When Ni7Nb16VO48 (C2, monoclinic) is calculated with r²SCAN+U (remark: the magnetic order is undecided), the largest atomic moment is 2.09 μB, the magnetisation is 0.16 T and the lead of parallel spins over the best other order is -2 meV per magnetic atom.